Relaxed structures from a DFT study of interstitial Zn at the As core of the Lomer edge dislocation in GaAs (F-43m)

They can include metastable forms and reference structures, such as a clean host or a free molecule. Learned potentials proposed many of the starting structures, and made any amorphous part.

The defect in the dipole's cell (As280Ga280Zn), relaxed in r2SCAN:
561
Lattice="19.9079 -20.1493 -2.0116 19.9108 20.1493 1.9971 0 0 16.0337" pbc="T T T"
Ga 19.952 -17.996 -0.003
As 22.049 -16.562 -0.005
As 18.084 -16.494 -0.002
Ga 24.437 -12.282 0
Ga 20.469 -12.207 0.023
Ga 16.536 -12.141 -0.005
Ga 12.627 -11.981 0.001
As 26.512 -10.891 -0.002
As 18.528 -10.754 -0.001
As 22.476 -10.785 0.007
As 10.612 -10.677 -0.001
As 14.632 -10.677 -0.001
Ga 8.631 -6.679 0.001
Ga 12.593 -6.678 -0.002
Ga 16.492 -6.567 -0.002
Ga 20.358 -6.477 -0.003
Ga 24.367 -6.466 -0.006
Ga 28.422 -6.434 0.02
Ga 32.561 -6.397 -0.002
As 10.611 -5.365 0
As 6.726 -5.228 0.002
As 14.499 -5.228 0
As 18.347 -5.038 -0.004
As 22.307 -5.03 -0.004
As 26.342 -4.983 -0.005
As 34.676 -4.981 -0.005
As 30.455 -4.946 0.043
Ga 9.4 -1.242 0
Ga 11.834 -1.242 0
Ga 5.559 -0.824 0
Ga 15.675 -0.824 -0.003
Ga 1.547 -0.737 -0.004
Ga 19.685 -0.744 -0.004
Ga 23.717 -0.701 -0.006
Ga 33.142 -0.662 -0.027
Ga 37.321 -0.678 -0.023
Ga 27.801 -0.628 -0.005
As 19.552 -19.399 2.001
Ga 18.297 -15.088 2.001
Ga 22.259 -15.139 1.999
As 20.337 -13.661 2
As 24.347 -13.742 1.997
As 16.476 -13.516 2.002
Ga 18.521 -9.36 2.002
Ga 26.487 -9.413 2.007
Ga 10.611 -9.335 2.004
Ga 14.62 -9.331 2.002
Ga 22.467 -9.339 2
As 8.603 -8.02 2.005
As 12.617 -8.018 2.003
As 16.572 -7.932 2.003
As 20.464 -7.899 2.001
As 24.472 -7.917 2
As 28.491 -7.912 2.015
Ga 10.613 -4.032 2.004
Ga 6.844 -3.866 2.005
Ga 14.384 -3.866 2.003
Ga 18.155 -3.626 2.001
Ga 22.123 -3.598 1.999
Ga 26.209 -3.526 1.997
Ga 34.829 -3.522 1.994
Ga 30.495 -3.388 1.999
As 8.79 -2.514 2.003
As 12.438 -2.516 2.005
As 5.121 -2.215 2.005
As 16.107 -2.215 2.002
As 20.043 -2.149 2
As 24.051 -2.12 1.999
As 36.985 -2.105 1.985
As 28.211 -2.03 1.998
As 32.814 -2.044 2.001
Ga 8.187 1.907 2.006
Ga 13.05 1.908 2.002
Ga 4.058 2.099 2.007
Ga 17.178 2.096 2
Ga 21.188 2.145 2
Ga 25.123 2.204 2
Ga 35.924 2.209 1.985
Ga 28.788 2.676 1.996
Ga 32.263 2.675 2.002
As 10.62 3.104 2.004
As 6.246 3.467 2.006
As 14.993 3.465 2.002
As 19.095 3.584 2.001
As 23.064 3.637 2
As 26.765 3.93 1.998
As 34.281 3.933 1.994
As 30.526 4.268 1.994
Ga 8.604 7.715 2.008
Ga 12.636 7.716 2.005
Ga 16.71 7.866 2.002
Ga 20.699 7.903 2
Ga 24.59 8.013 2.001
Ga 28.517 8.155 1.99
As 10.618 9.237 2.006
As 14.63 9.266 2.003
As 18.685 9.341 2.001
As 22.604 9.402 2
As 26.508 9.46 1.995
Ga 24.645 13.58 2.001
Ga 16.758 13.687 2.001
Ga 20.763 13.688 1.995
As 18.811 15.142 1.993
As 22.788 15.108 2.003
Ga 19.952 -17.996 4.004
As 22.049 -16.562 4.003
As 18.084 -16.495 4.004
Ga 24.431 -12.29 3.998
Ga 20.468 -12.208 3.977
Ga 16.536 -12.142 4.009
Ga 12.627 -11.981 4.005
As 26.505 -10.905 3.999
As 18.528 -10.755 4.004
As 22.474 -10.788 3.991
As 10.612 -10.678 4.008
As 14.632 -10.678 4.005
Ga 8.631 -6.678 4.01
Ga 12.594 -6.677 4.008
Ga 16.493 -6.565 4.008
Ga 20.362 -6.476 4.004
Ga 24.375 -6.465 4.004
Ga 28.453 -6.396 4.002
Ga 32.579 -6.384 4
As 10.612 -5.364 4.008
As 6.726 -5.226 4.009
As 14.499 -5.226 4.008
As 18.35 -5.038 4.005
As 22.313 -5.029 4.004
As 26.352 -4.977 4.003
As 34.69 -4.976 4
As 30.512 -4.875 4.001
Ga 9.398 -1.241 4.008
Ga 11.832 -1.24 4.008
Ga 5.552 -0.823 4.01
Ga 15.675 -0.824 4.006
Ga 1.538 -0.739 4.011
Ga 19.687 -0.744 4.005
Ga 23.722 -0.701 4.003
Ga 37.318 -0.694 3.999
Ga 27.811 -0.626 4.002
Ga 33.229 -0.628 4
As 7.75 0.527 4.01
As 13.48 0.527 4.006
As 3.678 0.696 4.011
As 17.552 0.693 4.005
As 21.582 0.744 4.004
As 25.617 0.814 4.004
As 35.429 0.826 3.999
As 29.277 1.338 4.001
As 31.765 1.334 4.001
Ga 10.621 4.629 4.008
Ga 6.406 4.907 4.01
Ga 14.833 4.907 4.006
Ga 18.883 5.008 4.005
Ga 22.847 5.054 4.004
Ga 26.675 5.303 4.002
Ga 34.375 5.306 4
Ga 30.526 5.569 4.001
As 8.585 6.208 4.008
As 12.655 6.21 4.007
As 16.795 6.412 4.005
As 20.81 6.479 4.004
As 24.661 6.631 4.003
As 28.517 6.829 4.001
As 32.533 6.832 4
Ga 10.613 10.736 4.012
Ga 14.643 10.753 4.008
Ga 18.686 10.787 4.005
Ga 22.604 10.798 4.002
Ga 26.519 10.804 4.003
As 16.675 12.224 4.006
As 24.567 12.209 4.004
As 12.627 12.262 4.013
As 20.663 12.262 4.002
Ga 22.98 16.527 4.004
Ga 19.006 16.566 4.003
As 21.093 18.007 4.001
Ga 18.383 -14.994 5.937
As 19.564 -19.391 6.014
Ga 22.286 -15.13 5.999
As 24.366 -13.734 6.003
As 20.398 -13.605 5.977
As 16.476 -13.527 6.009
Ga 18.528 -9.362 6.007
Ga 22.457 -9.358 6.003
Ga 26.485 -9.416 5.995
Ga 10.614 -9.337 6.013
Ga 14.623 -9.336 6.011
As 8.605 -8.021 6.013
As 12.621 -8.02 6.012
As 16.575 -7.937 6.01
As 20.466 -7.9 6.007
As 24.463 -7.929 6.004
As 28.488 -7.914 5.987
Ga 10.613 -4.032 6.013
Ga 6.843 -3.865 6.013
Ga 14.384 -3.866 6.012
Ga 18.155 -3.626 6.009
Ga 22.123 -3.598 6.008
Ga 26.21 -3.526 6.008
Ga 34.828 -3.522 6.006
Ga 30.495 -3.388 6.002
As 8.79 -2.514 6.012
As 12.438 -2.515 6.012
As 5.121 -2.214 6.016
As 16.107 -2.215 6.01
As 20.043 -2.149 6.009
As 24.051 -2.12 6.008
As 36.984 -2.105 6.013
As 28.211 -2.03 6.006
As 32.814 -2.044 5.999
Ga 8.186 1.907 6.013
Ga 13.05 1.908 6.01
Ga 4.058 2.099 6.016
Ga 17.178 2.097 6.009
Ga 21.188 2.145 6.008
Ga 25.123 2.204 6.008
Ga 35.924 2.209 6.013
Ga 28.788 2.676 6.007
Ga 32.263 2.676 5.999
As 10.62 3.104 6.011
As 6.246 3.467 6.013
As 14.993 3.465 6.01
As 19.095 3.584 6.009
As 23.063 3.637 6.008
As 26.765 3.93 6.005
As 34.281 3.933 6.007
As 30.526 4.268 6.008
Ga 8.604 7.71 6.01
Ga 12.638 7.713 6.011
Ga 16.712 7.865 6.01
Ga 20.7 7.902 6.008
Ga 24.589 8.013 6.004
Ga 28.517 8.154 6.014
As 10.619 9.231 6.011
As 14.633 9.262 6.011
As 18.687 9.341 6.01
As 22.603 9.404 6.006
As 26.509 9.459 6.01
Ga 24.644 13.583 6.006
Ga 16.764 13.684 6.011
Ga 20.768 13.683 6.01
As 18.818 15.134 6.01
As 22.786 15.113 6.008
As 18.243 -16.356 7.93
Ga 20.019 -17.975 7.999
As 22.101 -16.545 8.007
Ga 24.44 -12.283 8.008
Ga 20.463 -12.221 8.007
Ga 16.548 -12.146 8.01
Ga 12.632 -11.983 8.02
As 26.513 -10.891 8.007
As 18.533 -10.755 8.012
As 22.472 -10.795 8.009
As 10.615 -10.679 8.018
As 14.639 -10.683 8.015
Ga 8.631 -6.679 8.017
Ga 12.595 -6.678 8.016
Ga 16.494 -6.569 8.013
Ga 20.359 -6.479 8.012
Ga 24.365 -6.472 8.008
Ga 28.421 -6.435 7.982
Ga 32.56 -6.398 8.002
As 10.612 -5.365 8.016
As 6.726 -5.228 8.016
As 14.501 -5.229 8.014
As 18.348 -5.04 8.013
As 22.307 -5.031 8.011
As 26.339 -4.986 8.007
As 34.676 -4.982 8.005
As 30.454 -4.947 7.958
Ga 9.4 -1.241 8.016
Ga 11.834 -1.241 8.017
Ga 5.559 -0.824 8.021
Ga 15.675 -0.824 8.014
Ga 1.547 -0.737 8.027
Ga 19.685 -0.744 8.013
Ga 23.717 -0.701 8.012
Ga 33.142 -0.662 8.026
Ga 37.321 -0.678 8.02
Ga 27.801 -0.628 8.009
As 7.756 0.53 8.019
As 13.481 0.527 8.014
As 3.688 0.7 8.022
As 17.551 0.694 8.013
As 21.579 0.744 8.012
As 25.612 0.815 8.012
As 35.432 0.84 8.038
As 29.266 1.338 8.014
As 31.754 1.337 8.003
Ga 10.627 4.632 8.014
Ga 6.421 4.913 8.013
Ga 14.835 4.908 8.014
Ga 18.883 5.008 8.013
Ga 22.847 5.054 8.013
Ga 26.668 5.314 8.002
Ga 34.359 5.295 8.022
Ga 30.543 5.547 8.028
As 8.595 6.212 8.015
As 12.658 6.211 8.015
As 16.796 6.412 8.015
As 20.81 6.479 8.013
As 24.656 6.638 8.007
As 28.53 6.814 8.019
As 32.535 6.837 8.009
Ga 10.612 10.734 8.012
Ga 14.643 10.752 8.014
Ga 18.686 10.787 8.015
Ga 22.605 10.796 8.013
Ga 26.515 10.809 8.011
As 16.675 12.224 8.016
As 24.564 12.212 8.01
As 12.626 12.261 8.01
As 20.664 12.261 8.016
Ga 22.98 16.526 8.013
Ga 19.006 16.566 8.017
As 21.093 18.007 8.017
Ga 36.124 2.435 9.836
Ga 30.38 -3.487 9.944
As 32.584 -2.223 9.9
As 19.791 -19.388 10.018
Ga 22.29 -15.127 10.017
Ga 18.349 -15.038 10.018
As 24.37 -13.73 10.015
As 20.378 -13.634 10.017
As 16.484 -13.521 10.019
Ga 18.527 -9.363 10.018
Ga 22.459 -9.357 10.015
Ga 26.491 -9.408 10.013
Ga 30.514 -9.412 10.011
Ga 10.613 -9.335 10.021
Ga 14.625 -9.337 10.019
As 8.604 -8.02 10.021
As 12.622 -8.021 10.02
As 16.575 -7.936 10.019
As 20.466 -7.902 10.017
As 24.463 -7.927 10.014
As 28.491 -7.899 10.009
Ga 10.614 -4.033 10.02
Ga 6.846 -3.867 10.019
Ga 14.387 -3.87 10.018
Ga 18.152 -3.628 10.017
Ga 22.113 -3.601 10.015
Ga 26.187 -3.53 10.014
Ga 34.75 -3.526 10.017
As 8.791 -2.513 10.021
As 12.442 -2.521 10.017
As 5.126 -2.213 10.027
As 16.106 -2.216 10.018
As 20.038 -2.15 10.017
As 24.036 -2.122 10.016
As 36.951 -2.063 10.045
As 28.179 -2.04 10.01
Ga 8.213 1.912 10.019
Ga 13.054 1.908 10.019
Ga 4.104 2.111 10.016
Ga 17.178 2.097 10.017
Ga 21.185 2.146 10.016
Ga 25.122 2.205 10.017
Ga 28.77 2.704 10.001
As 10.631 3.108 10.019
As 6.277 3.475 10.019
As 14.994 3.466 10.019
As 19.094 3.585 10.017
As 23.062 3.638 10.017
As 26.75 3.947 10.005
As 34.266 3.905 10.024
As 30.57 4.229 10.031
Ga 8.605 7.714 10.019
Ga 12.637 7.716 10.019
Ga 16.711 7.866 10.019
Ga 20.699 7.903 10.018
Ga 24.591 8.011 10.015
Ga 28.515 8.159 10.016
As 10.618 9.236 10.019
As 14.631 9.265 10.02
As 18.686 9.341 10.02
As 22.605 9.401 10.016
As 26.507 9.462 10.016
Ga 24.644 13.581 10.014
Ga 16.758 13.686 10.021
Ga 20.763 13.687 10.023
As 18.811 15.142 10.027
As 22.787 15.11 10.014
Ga 32.268 2.568 10.066
Ga 20.019 -17.974 12.037
As 22.101 -16.544 12.027
Ga 24.44 -12.282 12.022
Ga 20.464 -12.22 12.026
Ga 16.548 -12.146 12.027
Ga 12.632 -11.983 12.02
As 26.513 -10.89 12.02
As 18.533 -10.755 12.024
As 22.472 -10.795 12.022
As 10.615 -10.679 12.023
As 14.639 -10.683 12.023
Ga 8.63 -6.678 12.026
Ga 12.594 -6.677 12.023
Ga 16.493 -6.568 12.023
Ga 20.359 -6.479 12.021
Ga 24.365 -6.472 12.019
Ga 28.436 -6.412 12.018
Ga 32.539 -6.39 12.017
As 10.612 -5.364 12.024
As 6.725 -5.226 12.026
As 14.5 -5.228 12.024
As 18.348 -5.04 12.022
As 22.306 -5.031 12.02
As 26.337 -4.984 12.019
As 34.655 -4.981 12.017
As 30.461 -4.895 12.018
Ga 11.849 -1.251 12.025
Ga 9.422 -1.248 12.025
Ga 32.646 -1.081 12.017
Ga 5.627 -0.827 12.028
Ga 15.674 -0.824 12.022
Ga 1.713 -0.747 12.029
Ga 19.679 -0.744 12.021
Ga 23.7 -0.701 12.02
Ga 27.788 -0.624 12.018
Ga 37.587 -0.647 12.016
Zn 34.606 0.081 12.017
As 7.799 0.535 12.027
As 13.483 0.527 12.023
As 3.789 0.712 12.029
As 17.548 0.694 12.021
As 21.57 0.745 12.021
As 25.592 0.81 12.02
As 31.638 1.156 12.017
As 29.17 1.382 12.018
As 36.398 1.449 12.016
Ga 10.628 4.633 12.025
Ga 6.424 4.914 12.027
Ga 14.835 4.908 12.023
Ga 18.883 5.008 12.022
Ga 22.847 5.054 12.021
Ga 26.673 5.309 12.019
Ga 34.384 5.295 12.017
Ga 30.536 5.555 12.018
As 8.596 6.215 12.025
As 12.658 6.213 12.024
As 16.795 6.413 12.023
As 20.81 6.479 12.022
As 24.659 6.635 12.02
As 28.526 6.82 12.019
As 32.542 6.826 12.017
Ga 14.636 10.756 12.025
Ga 18.682 10.788 12.024
Ga 22.605 10.796 12.021
Ga 26.515 10.81 12.02
As 16.669 12.226 12.025
As 24.563 12.214 12.02
As 12.617 12.264 12.023
As 20.663 12.258 12.023
Ga 22.98 16.522 12.017
Ga 18.978 16.585 12.032
As 21.1 18.011 12.031
As 18.242 -16.356 12.106
As 19.565 -19.391 14.021
Ga 22.287 -15.127 14.035
As 24.368 -13.73 14.029
As 16.476 -13.526 14.029
Ga 18.527 -9.362 14.029
Ga 22.457 -9.357 14.028
Ga 26.49 -9.407 14.026
Ga 30.514 -9.411 14.025
Ga 10.613 -9.336 14.027
Ga 14.622 -9.336 14.026
As 8.604 -8.02 14.029
As 12.62 -8.019 14.027
As 16.574 -7.936 14.028
As 20.466 -7.9 14.026
As 24.463 -7.927 14.025
As 28.491 -7.898 14.028
Ga 10.614 -4.033 14.029
Ga 6.845 -3.867 14.032
Ga 14.387 -3.869 14.03
Ga 18.152 -3.627 14.025
Ga 22.113 -3.6 14.025
Ga 26.188 -3.528 14.022
Ga 34.75 -3.526 14.017
As 8.791 -2.513 14.028
As 12.442 -2.521 14.033
As 5.126 -2.213 14.028
As 16.105 -2.216 14.026
As 20.038 -2.149 14.025
As 24.036 -2.121 14.024
As 36.951 -2.063 13.986
As 28.179 -2.039 14.026
Ga 8.213 1.912 14.035
Ga 13.054 1.908 14.028
Ga 4.104 2.111 14.042
Ga 17.178 2.097 14.026
Ga 21.185 2.146 14.026
Ga 25.122 2.205 14.023
Ga 32.267 2.568 13.968
Ga 28.77 2.704 14.035
As 10.631 3.109 14.031
As 6.277 3.476 14.035
As 14.994 3.466 14.028
As 19.094 3.584 14.026
As 23.062 3.637 14.025
As 26.75 3.947 14.032
As 34.265 3.906 14.01
As 30.57 4.229 14.005
Ga 8.605 7.716 14.031
Ga 12.635 7.717 14.029
Ga 16.71 7.866 14.027
Ga 20.699 7.902 14.026
Ga 24.592 8.011 14.024
Ga 28.515 8.159 14.021
As 10.617 9.239 14.03
As 14.629 9.265 14.028
As 18.685 9.34 14.027
As 22.605 9.401 14.025
As 26.507 9.462 14.023
Ga 24.641 13.584 14.024
Ga 16.75 13.692 14.028
Ga 20.763 13.686 14.026
As 18.807 15.138 14.027
As 22.784 15.113 14.025
Ga 18.383 -14.994 14.098
As 20.399 -13.604 14.057
Ga 30.381 -3.486 14.091
As 32.585 -2.223 14.133
Ga 36.124 2.435 14.196
As 7.757 0.529 16.034
As 13.481 0.527 16.032
As 3.688 0.699 16.035
As 17.551 0.693 16.03
As 21.579 0.744 16.029
As 25.612 0.815 16.028
As 35.432 0.839 15.994
As 29.266 1.338 16.023
As 31.754 1.337 16.031
Ga 10.627 4.633 16.037
Ga 6.422 4.915 16.04
Ga 14.834 4.908 16.032
Ga 18.883 5.008 16.03
Ga 22.847 5.054 16.029
Ga 26.669 5.314 16.035
Ga 34.359 5.295 16.012
Ga 30.543 5.547 16.007
As 8.595 6.215 16.037
As 12.657 6.213 16.034
As 16.795 6.413 16.031
As 20.81 6.478 16.03
As 24.656 6.638 16.032
As 28.53 6.814 16.018
As 32.535 6.837 16.025
Ga 14.636 10.756 16.032
Ga 18.682 10.788 16.03
Ga 22.605 10.795 16.028
Ga 26.515 10.81 16.027
As 16.669 12.226 16.03
As 24.563 12.213 16.028
As 12.617 12.265 16.034
As 20.663 12.259 16.028
Ga 22.981 16.521 16.034
Ga 18.978 16.586 16.021
As 21.101 18.011 16.02
